bare Mo(110), reaction Ru(tmm)(CO)3 → Ru(tmm)(CO)2* + CO* (Ru(tmm)(CO)3 = tricarbonyl(trimethylenemethane)ruthenium) at a full inhibitor layer of bis(dimethylamino)dimethylsilane (bound by SiMe2(NMe2)2 → SiC6H17N2* + ½ H2; 2.0 per nm²), 1.54 nm² cell by optB88-vdW//r²SCAN+rVV10 (remark: not checked against measurements; from a constrained structure, not a true saddle; the inhibitors move aside, over an unknown barrier; the top may be a constrained point on the way into the layer) -> ETS − E(separated reactants) -0.35 eV, change in transition-state energy due to the inhibitor (inhibited − uninhibited, most favorable site on each) 4.14 eV
clean (0001) facet of Ru, reaction [C5H14NSi]* + SiH2(NEt2)2 → NEt2* + [C5H14NSi]SiH2(NEt2)* (SiH2(NEt2)2 = bis(diethylamino)silane) at a full inhibitor layer of (dimethylamino)trimethylsilane (bound by SiMe3(NMe2) → SiC5H14N* + ½ H2; 1.9 per nm²), 1.57 nm² cell by optB88-vdW//r²SCAN+rVV10 (remark: not checked against measurements; from a constrained structure, not a true saddle) -> ETS − E(separated reactants) 2.58 eV, reaction barrier from the adsorbed state 3.28 eV
Mo native oxide, modeled as a-MoO₃ with 4.1 OH/nm², reaction [C2H3O2]* + HfCl4 → Cl* + [C2H3O2]HfCl3* at a full inhibitor layer of acetic acid (bound by AcOH + OH* → C2H3O2* + H2O; 4.1 per nm²), 1.46 nm² cell by ωB97M-V//r²SCAN+rVV10 (remark: not checked against measurements; a lower path may exist; a structure isn't fully relaxed; from a constrained structure, not a true saddle; one patch of a glass that a learned potential made; other bonds change too; the reference layer relaxed to a lower form) -> ETS − E(separated reactants) -0.48 eV, reaction barrier from the adsorbed state 0.82 eV
a-HfO₂ slab with 6.7 surface OH per nm², reaction O-H* + HfCp(NMe2)3 → O-Hf(C5H5)(NMe2)2* + HNMe2 (HfCp(NMe2)3 = (cyclopentadienyl)tris(dimethylamido)hafnium) at a full inhibitor layer of trimethoxy(propyl)silane (bound by Si(nPr)(OMe)3 + H* → SiC5H13O2* + CH4O; 2.5 per nm²), 1.19 nm² cell by HSE06-D3(BJ)//r²SCAN+rVV10 (remark: not checked against measurements; from a constrained structure, not a true saddle; one patch of a glass that a learned potential made) -> ETS − E(separated reactants) 3.59 eV, reaction barrier from the adsorbed state 4.33 eV, change in transition-state energy due to the inhibitor (inhibited − uninhibited, most favorable site on each) 5.34 eV